Calculated properties

According to MACE-MPA-0 (machine-learned potential), MgGaAs (C2) (remark: doubtful) has an isotropic shear modulus μ (Hill approximation) of 17.03 GPa, an E_VRH of 46.10 GPa, a Poisson's ratio (Voigt–Reuss–Hill average) of 0.354, an aggregate compressional wave velocity V_P of 4.334 km/s, a shear sound speed (polycrystalline) of 2.061 km/s and an elastic-constant Debye temperature T_D of 241.6 K.

At the MS-B86bl level, a Mo_Hf center (13-fold site) in Hf3Te2 (I4/mmm) (site fraction 1/15) shows a DOS near E_F (about ±0.4 eV) of 0.524 states/eV per atom.

At the r2SCAN level, the (11-20) face of ordered BeHg0.5Zn0.5Te2 (P3m1) (6.3 Å thick film) shows a surface energy per unit area of 0.20 J/m^2.

At the HSE06 level, a neutral V_O center in Bi3Sr7O2 (I4/mmm) (supercell size: 24 atoms, reference: pure elements) (remark: doubtful: it includes the strain energy of another functional's geometry) shows a ΔE_f of 6.19 eV.

According to HSE06, a neutral Ta-on-Sb antisite in Ti5TaSb2 (P-4m2) (32-atom cell) has a DOS near E_F (about ±0.4 eV) of 0.942 states/eV per atom.

At the r2SCAN level, a Cu_Ge center in thortveitite-type indium digermanate (site fraction 1/6) (remark: doubtful) shows a calculated width of the largest electronic gap close to E_F of 1.320 eV. Experiment gives undoped In2Ge2O7 (C2/m) a band gap of 4.43 eV.

According to optPBE-vdW, the (010) face of MoNb3Ta (P-1) (10.3 Å thick film) has a work function of 3.90 eV.

According to PBEsol, Zr4SnC2As (P-6m2) has a DOS near E_F (about ±0.4 eV) of 0.381 states/eV per atom.